Simulation summary

surface-hydroxylated m-HfO2(-111) (2.3 OH_t and 2.3 OH_br per nm²), Hf atom (in HfI2; bonded to 2 I, and to 3 O of the surface) of the adsorbed product of the step O-H* + O-HfI3* → (O)2HfI2* + HI (earlier: HfI4 binds at O-H and loses I as HI), 0.76 nm⁻² coverage by PBEsol ΔSCF on r2SCAN+rVV10 geometries (remark: not checked against measurements; the product may have lower forms; less sure for a transition metal in a compound) -> Hf 4f7/2 binding energy shift relative to Hf bonded to 4 I in gas-phase HfI4 -2.22 eV
Y4Co3Ga16 in P4/mmm, r2SCAN structure by HSE06 + Boltzmann transport with a constant mean free path (remark: the same calculation in r2SCAN missed its lab check; so anisotropic that a polycrystal's value can lie far from the mean) -> ordinary R_H at 295 K (H ∥ a, low-field limit, negative if electron-like) -16.8 ×10⁻¹⁰ m³/C, ordinary part of the weak-field Hall coefficient at 295 K for H//c (R_H < 0 if electron-like) 0.355 ×10⁻¹⁰ m³/C, orientation-averaged normal Hall coefficient at 295 K (low field, negative for n-type conduction) -11.1 ×10⁻¹⁰ m³/C
InGaZnO4 in a low-density amorphous state at 5.53 g/cm³, O atom (bonded to 2 In and 1 Ga; 3.88 Å from the defect) at interstitial H (charge -1; as H on metal; nearest metals Zn at 1.7 Å, Zn at 1.7 Å, Ga at 3.3 Å, Zn at 3.5 Å and In at 3.7 Å) by DFT (r2SCAN) (remark: such values missed their lab check; a learned potential made the glass; usually not the lowest form at this charge) -> electric quadrupole coupling constant C_Q of the O-17 nucleus 5.91 MHz, asymmetry parameter of the nuclear quadrupole interaction 0.15
H-passivated GaN(0001), except at the reaction site, reaction OH* + H* → O* + H2(g) (elimination from an adsorbed fragment; the group's H leaves with the other site's H) at two neighbouring top atoms (Ga-OH and Ga-H), 0.75 ML H coverage, 1.05 nm² surface cell by r2SCAN+rVV10 (remark: the surface rearranged as it relaxed) -> zero-point energy correction to the activation energy -0.07 eV, zero-point vibrational energy (ZPVE) correction to the reaction energy for forming the separated products -0.19 eV